Calculated properties

## ordered GaSb0.5P0.5 (I-42d, tetragonal)
r2SCAN+rVV10 results
volume: 23.9 Å³/atom

## Be3As2 (P42/nmc), no spin
r2SCAN+rVV10 results
volume: 14.7 Å³/atom

## Pt3B (P6322, hexagonal), (0001) slab
r2SCAN results
adsorption energy of CO by r2SCAN: -1.888 eV

## Sc5NS4 (Immm, orthorhombic)
r2SCAN+rVV10 results
shear modulus: 75 GPa
Young's modulus: 186 GPa